First-principles data

Compound & Symmetry & System & Functional & Remark & Result & experiment \\
\hline
MnCo2Pd9 & P4/mmm & - & r²SCAN & - & C13 145.1 GPa; C33 225.9 GPa; C44 85.77 GPa; largest single-site spin moment (m_max) 4.235 Bohr magnetons; Poisson's ratio from the Hill-averaged bulk and shear moduli 0.340; isotropic aggregate VP 4.847 km/s & - \\
CaGaF5 & C2/m & - & HSE06 & - & computed VBM–CBM gap 8.40 eV & - \\
cubic Co1 Cs2 F6 & Fm-3m, cubic & - & PBEsol & - & magnetic moment 0.11 μB/atom & - \\
trigonal Ag3 Pt6 Ru1 & P3m1, trigonal & - & r²SCAN & - & electronic DOS in a window of about ±0.2 eV centered on the Fermi energy 0.898 states/eV per atom & - \\
monoclinic Pd1 Se3 Si1 & C2/m, monoclinic & +2% uniaxial strain parallel to [100] & GLLB-SC & - & computed minimum direct band gap 1.960 eV & - \\
B5PBi2Sb2 & I-4m2 & - & MACE-MPA-0 (machine-learned potential) & - & V/N 17.8 Å³/atom & - \\
Li8SF6 & R-3 & - & r²SCAN & - & computed VBM–CBM gap 5.77 eV & - \\
orthorhombic Mn4 Ti1 V3 & Pmmm, orthorhombic & - & PBEsol & - & lattice parameter a 2.858 Å; unit-cell parameter b 4.058 Å; c lattice constant 8.078 Å; density ρ 7.452 g/cc; nearest-neighbor distance averaged over all atoms 2.451 Å & - \\
A15 V3Ge & Pm-3n, cubic & +1.5% uniaxial strain parallel to [110] & r²SCAN & - & density ρ 7.021 g/cc; nearest-neighbor distance averaged over all atoms 2.429 Å; shortest Ge–X distance (X in the first shell) 2.644 Å; distance from Ge to its farthest first-shell neighbor 2.656 Å; mean transverse strain ε_trans -0.563 % & - \\
1T-TiSe2 & P-3m1 & at 0.5 GPa & r2SCAN+D3(BJ) & - & lattice parameter a 3.528 Å; c lattice constant 5.971 Å; density ρ 5.311 g/cc; nearest-neighbor distance averaged over all atoms 2.542 Å; average Ti-site bond length (6 nearest neighbors) 2.542 Å & TiSe2 (CdI2 type, P-3m1) at ambient pressure: a = 3.541, c = 5.986 Å; TiSe2 (hexagonal, P-3m1) at ambient pressure: density = 5.26 g/cm³ \\
tetragonal Ga6 In1 P7 & I-4m2, tetragonal & +1% isotropic strain within the (110) plane & PBEsol & - & computed minimum direct band gap 1.313 eV & - \\
Hf2GaN & R-3m & -1.5% uniaxial strain along [11-20] & vdW-DF3-opt1 & - & computed VBM–CBM gap 0.00 eV & - \\
tetragonal Co4 Fe1 V3 & I4/mmm, tetragonal & - & PBEsol+DMFT & - & computed VBM–CBM gap 0.00 eV & - \\
tetragonal Hg1 Pb4 Se1 Te4 & I4/mmm, tetragonal & - & SevenNet-l3i5 (machine-learned potential) & - & V/N 33.8 Å³/atom & - \\
C6H6Se6 & P21/c & - & optPBE-vdW & - & electron effective mass 2.03 m_e & - \\
orthorhombic N & C2221, orthorhombic & pressure: 1 GPa & HSE06+D3 & doubtful: two programs disagree under rev-vdW-DF2 & lattice parameter a 3.852 Å; c lattice constant 6.365 Å & - \\
rhombohedral Cd1 Pb2 Se4 Sn1 & R3m, rhombohedral & - & r²SCAN & - & directionally averaged hole effective mass (harmonic mean) 0.259 m_e & - \\
monoclinic Pt6 Sn1 Sr2 & C2/m, monoclinic & cell parameters taken from Sr2Ni6Sn & HSE06 & - & electronic DOS in a window of about ±0.2 eV centered on the Fermi energy 0.233 states/eV per atom & - \\
cubic F6 Mn1 Ti1 & Fm-3m, cubic & - & PBEsol & - & lowest zone-center optical phonon frequency (negative if imaginary) -50.26 1/cm & - \\
K2NiF4-type Ca2GeO4 & I4/mmm, tetragonal & +1.5% (100) biaxial strain, out-of-plane dimension fixed & HSE06 & - & nearest-neighbor distance averaged over all atoms 2.009 Å; shortest Ca–X distance (X in the first shell) 2.318 Å; distance from Ca to its farthest first-shell neighbor 2.665 Å & - \\
tetragonal Al1 Mg2 Pd1 & P4/mmm, tetragonal & -1.2% uniaxial strain parallel to [100] & r²SCAN & - & c lattice constant 4.111 Å; density ρ 4.504 g/cc; nearest-neighbor distance averaged over all atoms 2.857 Å; shortest Pd–X distance (X in the first shell) 2.857 Å; distance from Pd to its farthest first-shell neighbor 2.894 Å; mean transverse strain ε_trans 0.509 % & - \\
trigonal Nb2 S1 Se1 Te2 & P3m1, trigonal & - & r2SCAN+D3(BJ) & - & density ρ 6.410 g/cc; nearest-neighbor distance averaged over all atoms 2.618 Å; lattice parameter a 3.549 Å; c lattice constant 13.11 Å; average Nb-site bond length (6 nearest neighbors) 2.666 Å & - \\
orthorhombic Ag6 In1 Mg5 & Immm, orthorhombic & - & MS0 & doubtful: it includes the strain energy of another functional's geometry & formation energy per atom -0.30 eV per atom & - \\
Zr2NbB6 & R-3m & - & PET-OMat-S (machine-learned potential) & - & C44 247.8 GPa; Poisson's ratio from the Hill-averaged bulk and shear moduli 0.155; isotropic aggregate VP 9.266 km/s; isotropic aggregate VS 5.919 km/s; Debye characteristic temperature from elastic data 900.3 K & - \\
tetragonal Al4 Sb2 Se1 Sn1 & I-42m, tetragonal & cell parameters taken from Ga4SnSb2Se & SCAN & doubtful & electron effective mass 0.19 m_e & - \\
rhombohedral Li3 S3 Sb1 & R-3, rhombohedral & -1% isotropic strain within the (0001) plane & PBEsol & - & directionally averaged hole effective mass (harmonic mean) 0.964 m_e; strain energy Es 0.988 meV per atom; mean in-plane stress σ∥ (positive = tensile) -0.701 GPa & - \\
hcp Al & P63/mmc, hexagonal & [0001]–[11-20] shear strain: +1.8% & HSEsol & - & computed VBM–CBM gap 0.00 eV & unstrained Al (Fm-3m): band gap = 0 eV (a metal, no gap) \\
monoclinic Co5 Ni5 Pd2 & C2/m, monoclinic & - & SOGGA & doubtful: it includes the strain energy of another functional's geometry & formation energy per atom 0.04 eV per atom & - \\
face-centered cubic Ar & - & -0.8% isotropic strain within the (111) plane & HSE06+D3 & - & computed minimum direct band gap 10.20 eV; strain energy Es 0.114 meV per atom; mean in-plane stress σ∥ (positive = tensile) -0.049 GPa & unstrained Ar (fcc, Fm-3m): band gap = 14.2 eV \\
monoclinic C2 Hf1 Ta3 & C2/m, monoclinic & - & rev-vdW-DF2 & - & computed VBM–CBM gap 0.00 eV & - \\
Ta2W3C2N3 & P3m1 & - & r²SCAN & - & density ρ 15.33 g/cc; nearest-neighbor distance averaged over all atoms 2.188 Å; lattice parameter a 2.926 Å; c lattice constant 14.31 Å; average W-site bond length (6 nearest neighbors) 2.185 Å & - \\
SrMg4O5 & C2/m & +1.5% biaxial strain in the (001) plane & PBEsol & - & directionally averaged hole effective mass (harmonic mean) 0.873 m_e; strain energy Es 2.975 meV per atom; mean in-plane stress σ∥ (positive = tensile) 2.866 GPa & - \\